DFT results

Crystal  Space group  System  Theory  CO adsorption energy from relaxation with a machine-learned potential [eV]
Mg2Rh2Al  I4/mmm  (001) surface  PET-MAD, on a structure that it relaxed and DFT didn't  -0.66